Computed values

r2SCAN+rVV10 predicts that the reaction [C2H5O]* + MoCl5 → Cl* + [C2H5O]MoCl4 at a full inhibitor layer of ethanol (bound by EtOH → C2H5O* + ½ H2; 6.7 per nm²) on clean TiN(100) (supercell area of 1.78 nm²) (remark: not checked against measurements; from a constrained structure, not a true saddle; the adsorbed precursor is ionized, so this holds only at about one per cell) has an activation barrier (from the adsorbed state) of 1.65 eV.
DFT-PBEsol predicts that Mn replacing Ti at the (011) twin boundary in C54-phase TiSi2 (Γ = 1/1.13 atoms/nm², orthorhombic axes labelled so that a < b < c) (remark: not checked against measurements) has a segregation energy from a substitutional site in bulk TiSi2 (negative if bound) (most stable site) of -0.02 eV.
ωB97M-V without VV10//ωB97X-D3(BJ) gives gaseous Se(NH2)2 (name: diamidoselenium) (remark: not checked against measurements) a mean static electronic polarizability of 7.25 Å³.
PBE0-D3(BJ)//ωB97X-D3(BJ) predicts that the gas-phase dissociative ionization e⁻ + Si(NH2)(OMe)3 → Si(OMe)3⁺ + NH2 + 2 e⁻ (remark: not checked against measurements) has a thermochemical threshold energy at 0 K of 10.90 eV.
HSE06 ΔSCF on r2SCAN+rVV10 geometries gives an N atom (in C8H24N4Ta; bonded to 2 C and Ta; accepting an H bond from O; one of 4 alike) of reacted Ta(NMe2)5 (split into C8H24N4Ta (on O) and C2H6N (on Si)) on dried amorphous SiO2, with strained, exposed Si and 1.4 free OH per nm² (coverage 0.69 per nm²) (remark: not checked against measurements; one small patch, and a learned potential made the glass; the surface is metastable, as it has a lower form; other products may be lower) a core-level N 1s binding-energy shift (relative to N bonded to 2 C and Ta in gaseous Ta(NMe2)5, the mean over its unlike such atoms) of 0.62 eV.
scalar-relativistic ωB97M-V predicts that an isolated pair of neutral Sc and Br atoms (lowest electronic state found, spin-unrestricted) (remark: unlike r2SCAN's) has a net number of unpaired spins (1.1 Å apart) of 2, a net number of unpaired spins (1.2 Å apart) of 2, a net number of unpaired spins (1.3 Å apart) of 0.00, a net number of unpaired spins (2 Å apart) of 0.00 and a net number of unpaired spins (2.2 Å apart) of 0.00.
LAK on r2SCAN geometries predicts that an O atom (neighbours Ga at 1.85 Å (which has 4 O), Ga at 1.89 Å (4 O), Zn at 2.03 Å (4 O); 2.53 Å from the defect) at an O vacancy (charge +2; the missing O was bonded to 1 In, 1 Ga and 1 Zn; nearest metals Zn at 2.4 Å, In at 2.5 Å, Ga at 2.7 Å, Zn at 3.0 Å and In at 3.2 Å) in low-density a-InGaZnO4 (ρ = 5.53 g/cm³) (remark: such values missed their lab check; a learned potential made the glass) has a quadrupole coupling C_Q of ¹⁷O of 4.37 MHz and a field-gradient asymmetry η of 0.18.
DFT-r2SCAN gives interstitial C in diamond cubic Si (space group Fd-3m) (charge -1, Cs symmetry, local vibrational mode: the 2nd highest of 2) a harmonic wavenumber of 861 cm-1, a harmonic wavenumber (64-site cell, one k-point) of 852 cm-1, a harmonic wavenumber (¹³C in place of ¹²C at the defect's C) of 836 cm-1 and a harmonic wavenumber (³⁰Si in place of ²⁸Si at a Si 1.76 Å from the defect's C) of 856 cm-1.
RPBE//r2SCAN+rVV10 predicts that the reaction Cu* + 2 HCl(g) + pyridine(g) → CuCl2(py)(g) + H2(g) (py = pyridine) at the added Cu atom (originally bonded to 3 Cu) on Cu(111) with a single adatom (cell area 1.37 nm²) (remark: not checked against measurements) has an overall reaction energy per atom removed of -0.61 eV.
rev-vdW-DF2 gives solid In(C7H11N2)(Me)2 (C7H11N2 has SMILES CN(C)Cc1ccc[n-]1) (hypothetical molecular crystal built by substitution into the Al analogue's structure, P21/c, 4 f.u. per primitive cell) (remark: the real compound may be bridged, and far less volatile) a density of 1.621 g/cm³ and a lattice constant along the unique axis of 8.955 Å.
ωB97M-V/SMD//B3LYP-D4 gives the first transition state in the aqueous cleavage of the P-O bond of PO(OH)2-OSi(OH)3 (a cluster model of phosphosilicate glass) by F⁻ (3 further explicit waters, etchant at 1 mol/L, associative path; at this point: P-F forms and H transfer) a P-O Wiberg bond order (bond to the leaving group) of 0.65, an intrinsic atomic orbital charge on the central P of 2.23 e, an intrinsic atomic orbital charge on the leaving O of -1.01 e and a P-F Wiberg bond order (forming bond) of 0.24.
transition-state theory on r2SCAN+rVV10 predicts that a single Mo adatom on Mo(110) with 1.5% in-plane biaxial tension (remark: not checked against measurements) has a rate per path of hopping in the easiest direction (25 °C) of 180 s⁻¹, a rate per path of hopping in the easiest direction (100 °C) of 19000 s⁻¹, a rate per path of hopping in the easiest direction (250 °C) of 3.7e+06 s⁻¹ and a rate per path of hopping in the easiest direction (400 °C) of 6.8e+07 s⁻¹.
ωB97M-V//ωB97X-D3(BJ) gives gaseous nBuOH (name: 1-butanol) a vertical ionization energy of 10.39 eV.
CCSD(T)//ωB97X-D3(BJ) gives the formation of Mo(BCl2O)Cl5 from MoOCl4 and BCl3 via gas-phase addition (remark: not checked against measurements; its basis overbinds saddles with such heavy atoms, so the barrier is probably too low) a transition-state enthalpy at 298 K (relative to the separated reactants, singlet path, step 1 of 2) of 53.0 kJ/mol.
DFT-HSE06 gives H_i point defect near the interface of a-HfO2 on a-InGa3Zn2O8 (0.2 Å from interface 1 in a-InGa3Zn2O8, bonded to 1 O for q = +1 and to 1 Hf + 1 Zn for q = -1) (remark: one site in one model; a metastable level; this method missed its lab check) a transition level above valence band of amorphous InGa3Zn2O8 (0/-1) of 2.20 eV, a transition level below conduction band of amorphous InGa3Zn2O8 (0/-1) of 0.66 eV, a transition level above valence band of amorphous HfO2 (0/-1) of 1.65 eV and a transition level below conduction band of amorphous HfO2 (0/-1) of 3.91 eV.
r2SCAN+SOC + Boltzmann transport with a constant mean free path gives LiAg2Ge (space group Fm-3m) (r2SCAN structure) (remark: the same calculation in r2SCAN missed its lab check) an apparent carrier density from the size of the mean Hall coefficient at 295 K of 2.98 ×10²² cm⁻³ and a Hall mobility at 295 K per nm of mean free path of 1.77 cm²/(V s).